RbCdInF₆ (rubidium cadmium indium fluoride) (P312, no. 149) by r2SCAN+D3(BJ)-ATM → computed minimum direct energy gap 5.165 eV
In2Al5As4P3 (R3m) by hybrid DFT (HSE06) → E_f -0.54 eV/atom
Mo3Ag (Immm) by DFT (r2SCAN) → intrinsic resistivity at 300 K 35.8 μΩ cm
copper ditelluride (Pnnm, no. 58) by DFT-PBEsol → electronic density of states near the Fermi level (within about 0.2 eV) 0.567 states/eV per atom, direction-averaged Drude plasma frequency 4.743 eV, orientationally averaged ρλ figure of merit 14.33 10⁻¹⁶ Ω m²